Simulation summary

## tetragonal CePdGa6 (P4/mmm, tetragonal), Ge substituting for Ga (GeGa) (next to 5 Ga), substituted fraction x = 1/24
DFT (r2SCAN) results
remark: doubtful: the cells may be in different spin or electronic states, so their differences needn't come from the stated change
total spin magnetic moment of the cell: 3.946 μ_B

## Cs2Fe2TeI7 (P1), far pair
WC results
remark: not the ground state
total spin magnetic moment of the cell: 18 μ_B
largest local magnetic moment (spin contribution): 3.579 μ_B

## wolframite-type scandium tantalate, Ir substituting for Ta (IrTa), dopant: Ir, 12.5%
DFT-LDA results
total spin magnetic moment of the cell: 2 μ_B
largest local magnetic moment (spin contribution): 1.003 μ_B

## SrSn2Te3 (Pmc21), neutral Te-on-Sn antisite (6-fold site), 24-atom cell
TASK results
total spin magnetic moment of the cell: 2 μ_B
largest local magnetic moment (spin contribution): 0.516 μ_B

## monoclinic HCrO2 (Cc, monoclinic), neutral vacant O site (VO) (site 2 of 2), 32-atom simulation cell
vdW-DF-C09 results
total spin magnetic moment of the cell: 0.000 μ_B
largest local magnetic moment (spin contribution): 3.081 μ_B

## wurtzite zinc sulfide (P63mc, hexagonal), Ru substituting for Zn (RuZn), substituted fraction x = 1/18
DFT (r2SCAN) results
remark: doubtful: a missing or small moment may come from starting with too little spin, or none
total spin magnetic moment of the cell: 2 μ_B
largest local magnetic moment (spin contribution): 1.307 μ_B

## tetragonal potassium niobate, Hf substituting for Nb (HfNb), substituted fraction x = 1/6
DFT (PBEsol) results
remark: doubtful: the moment doesn't fit the electron count, so bands are partly filled on this k-mesh
total spin magnetic moment of the cell: 0.500 μ_B
largest local magnetic moment (spin contribution): 0.046 μ_B

## Cd3SSe2 (Cc), P substituting for S, 1 in 6
r2SCAN+D3(BJ) results
remark: doubtful: the moment doesn't fit the electron count, so bands are partly filled on this k-mesh
total spin magnetic moment of the cell: 0.739 μ_B
largest local magnetic moment (spin contribution): 0.216 μ_B

## tetragonal Na2Fe2OSe2 (I4/mmm, tetragonal), neutral vacant Se site (VSe), 35-atom simulation cell
hybrid DFT (HSE06) results
total spin magnetic moment of the cell: 38 μ_B
largest local magnetic moment (spin contribution): 3.489 μ_B

## hexagonal KCuTe (P63/mmc, hexagonal), neutral vacant Cu site (VCu), 24-atom simulation cell
r2SCAN+D3(BJ)-ATM results
remark: doubtful
total spin magnetic moment of the cell: 0.001 μ_B
largest local magnetic moment (spin contribution): 0.000 μ_B

## tetragonal MgAl2Se4 (I-4, tetragonal), As substituting for Se (AsSe), substituted fraction x = 1/20
DFT (r2SCAN) results
total spin magnetic moment of the cell: 1 μ_B
largest local magnetic moment (spin contribution): 0.424 μ_B

## Cd5ZnSTe5 (Pmm2), neutral Cd interstitial, 24-atom cell
hybrid DFT (HSE06) results
remark: doubtful
total spin magnetic moment of the cell: 0.250 μ_B
largest local magnetic moment (spin contribution): 0.013 μ_B